We ran r²SCAN on a (10$\bar{1}$0) slab of trigonal La$_3$YAl$_8$ (P3m1) (outermost layer LaYAl, subsurface 2 Al and, on the other side, outermost layer La$_2$Al, subsurface 2 Al) and found that its avg. surface energy γ$_s$ is 1.13 J m⁻² and its average isotropic surface stress (positive = tensile) is 2.1 N/m.

We ran r²SCAN on a (0001) slab of hexagonal Y$_3$Ir$_2$PdSn$_3$ (P$\bar{6}$2m) (outermost layer Y$_3$Pd, subsurface Ir$_2$Sn$_3$ and, on the other side, outermost layer Ir$_2$Sn$_3$, subsurface Y$_3$Pd) and found that its avg. surface energy γ$_s$ is 1.47 J m⁻² and its average isotropic surface stress (positive = tensile) is 0.6 N/m.

We ran r²SCAN on the (100) surface of Ni3O4 (Fd-3m) (ending in Ni over Ni2O4 and, on the other side, ending in Ni2O4 over Ni) and found that its avg. surface energy γ$_s$ is 1.19 J m⁻² and its average isotropic surface stress (positive = tensile) is 1.3 N/m.

When the (101) surface of MgHfRhIn (P4mm) (ending in Mg over In and, on the other side, ending in Rh over Hf) is calculated with r²SCAN, the avg. surface energy γ$_s$ is 1.47 J m⁻² and the average isotropic surface stress (positive = tensile) is 1.1 N/m.

When a (0001) slab of InN (outermost layer N, subsurface In and, on the other side, outermost layer In, subsurface N) is calculated with r²SCAN, the avg. surface energy γ$_s$ is 2.13 J m⁻² and the average isotropic surface stress (positive = tensile) is -1.4 N/m.

We ran r²SCAN on a (0001) slab of hexagonal BiInO$_2$ (P6$_3$/mmc) (outermost layer O, subsurface In and, on the other side, outermost layer Bi, subsurface O) and found that its avg. surface energy γ$_s$ is 0.97 J m⁻² and its average isotropic surface stress (positive = tensile) is 0.0 N/m.

We ran r²SCAN on the (110) surface of Ta3W (P4/mmm) (ending in half a plane of TaW over 2 Ta) and found that its avg. surface energy γ$_s$ is 3.20 J m⁻² and its average isotropic surface stress (positive = tensile) is 2.6 N/m.

When a (20$\bar{1}$) slab of monoclinic Y$_2$MoCrSi$_2$C (Cm) (outermost layer Cr, subsurface Si and, on the other side, outermost layer Y, subsurface C) is calculated with r²SCAN, the avg. surface energy γ$_s$ is 2.23 J m⁻² and the average isotropic surface stress (positive = tensile) is 0.3 N/m.

When a (001) slab of tetragonal Ca$_6$MoO$_8$ (I4/mmm) (outermost layer O, subsurface Ca$_4$O$_2$ and, on the other side, outermost layer Ca$_2$MoO$_4$, subsurface O) is calculated with r2SCAN+U, the avg. surface energy γ$_s$ is 0.81 J m⁻², the occupied surface-state energy relative to the VBM is 0.22 eV and the average isotropic surface stress (positive = tensile) is 1.4 N/m.

We ran r²SCAN on a (110) slab of γ′-Fe$_3$NiN (outermost layer FeNiN, subsurface 2 Fe and, on the other side, outermost layer 2 Fe, subsurface FeNiN) and found that its avg. surface energy γ$_s$ is 2.04 J m⁻² and its average isotropic surface stress (positive = tensile) is 0.5 N/m.

When a (10$\bar{1}$2) slab of trigonal TlMo$_6$O$_{17}$ (P$\bar{3}$m1) (outermost layer O, subsurface O, Tl (out of TlO) and MoO and, on the other side, outermost layer O, subsurface O, O (out of TlO) and MoO) is calculated with r²SCAN, the avg. surface energy γ$_s$ is 0.66 J m⁻² and the average isotropic surface stress (positive = tensile) is 0.8 N/m.

We ran r²SCAN on a (001) slab of monoclinic Ba$_2$LaTaO$_6$ (P2$_1$/c) (outermost layer 2 O, subsurface LaTa and, on the other side, outermost layer O, subsurface 2 Ba) and found that its avg. surface energy γ$_s$ is 0.93 J m⁻², its occupied surface-state energy relative to the VBM is 0.52 eV and its average isotropic surface stress (positive = tensile) is 1.4 N/m.

We ran r²SCAN on a (02$\bar{2}$1) slab of rhombohedral LaFe$_{12}$B$_6$ (R$\bar{3}$m) (outermost layer 2 Fe, subsurface Fe$_2$B and, on the other side, outermost layer La, subsurface 2 Fe) and found that its avg. surface energy γ$_s$ is 2.19 J m⁻² and its average isotropic surface stress (positive = tensile) is 2.3 N/m.

We ran r²SCAN on a (101) slab of tetragonal YScSb (P4/nmm) (outermost layer Y, subsurface Y and, on the other side, outermost layer Sc, subsurface Sb) and found that its avg. surface energy γ$_s$ is 1.29 J m⁻² and its average isotropic surface stress (positive = tensile) is 0.7 N/m.

We ran r2SCAN+rVV10 on a (10$\bar{1}$0) slab of trigonal Cd$_5$TeSe$_4$ (P3m1) (outermost layer Cd$_5$Te$_2$Se$_3$, subsurface Cd$_5$Se$_5$ and, on the other side, outermost layer Cd$_5$Se$_5$, subsurface Cd$_5$Te$_2$Se$_3$) and found that its avg. surface energy γ$_s$ is 0.39 J m⁻² and its average isotropic surface stress (positive = tensile) is 0.2 N/m.

When the (110) surface of Y6Al2O (Fm-3m) (ending in Y2Al2O over 4 Y and, on the other side, ending in 4 Y over Y2Al2O) is calculated with r²SCAN, the avg. surface energy γ$_s$ is 1.22 J m⁻² and the average isotropic surface stress (positive = tensile) is 1.3 N/m.